Simulation summary

[PBEsol] CaLa5 in C2/m, (010) surface, 7.5 Å film: E_surf = 1.1 J/m²
[r2SCAN+D3(BJ)] (110)-oriented B3 aluminum phosphide surface, 11.6 Å film (remark: doubtful: it includes the strain energy of another functional's geometry): E_surf = 1.2 J/m²
[SevenNet-0 (machine-learned potential)] (110)-oriented full-Heusler Co2VSi surface, 4.0 Å film: E_surf = 1.8 J/m²
[r²SCAN] (11-20)-oriented AlScY2O6 surface in P-6m2, #187, 7.0 Å film (remark: doubtful: it includes the strain energy of another functional's geometry): E_surf = 1.2 J/m²
[LDA] (11-20)-oriented Zn5SSe2Te2 surface in R3m, #160, 6.2 Å film (remark: doubtful: it includes the strain energy of another functional's geometry): E_surf = 0.4 J/m²
[PBE] (100)-oriented rutile ruthenium dioxide surface, 11.2 Å film (remark: doubtful: it includes the strain energy of another functional's geometry): E_surf = 1.4 J/m²
[PBEsol] (100)-oriented Ca3H2I4 surface in I4/mmm, #139, 8.9 Å film: E_surf = 0.1 J/m²
[PBE] GaSb (gallium antimonide) in Pa-3, #205, (001) face, 3.8 Å film: E_surf = 0.2 J/m²
[PET-OMAD-S (machine-learned potential)] PtPdSi2 in Pmn21, (010) surface, 16.7 Å film: E_surf = 1.6 J/m²
[PBEsol] PtPd2 in I4/mmm, (001) surface, 11.9 Å film (remark: doubtful: it includes the strain energy of another functional's geometry): E_surf = 1.9 J/m²
[PBE+D3(BJ)] ZnTe in F-43m, (110) surface, 19.3 Å film (remark: doubtful: it includes the strain energy of another functional's geometry): E_surf = 0.5 J/m² [observed: surface energy 0.56 J/m² ((110) face, fracture energy, fracture experiments)]
[PET-MAD-S 1.6 (machine-learned potential)] (0001)-oriented 4H-silver surface in P63/mmc, #194, 7.0 Å film: E_surf = 0.9 J/m² [observed: Ag (Fm-3m): mean surface energy 1.14 J/m² (crystal-vapour)]
[PET-MAD-S 1.6 (machine-learned potential)] NbC (niobium carbide) in F-43m, #216, (110) face, 6.8 Å film: E_surf = 2.3 J/m² [observed: NbC (Fm-3m): mean surface energy 2.35 J/m²]
[PBEsol] (110)-oriented WGeSi surface in I4mm, #107, 11.5 Å film: E_surf = 2.3 J/m²
[PBEsol] Hf4ZrN5 in Immm, (010) surface, 6.8 Å film: E_surf = 1.7 J/m²
[r²SCAN] (010)-oriented CuNbZrLi surface in Pmm2, #25, 6.5 Å film (remark: doubtful: it includes the strain energy of another functional's geometry): E_surf = 1.5 J/m²